Simulation summary

At the HSE06 level, the cesium thallium molybdenum chloride CsTl2MoCl8 (P2/m) shows a magnitude of the largest Mo magnetic moment within atomic spheres of 1.71 μB and a magnitude of the largest Tl magnetic moment within atomic spheres of 0.18 μB.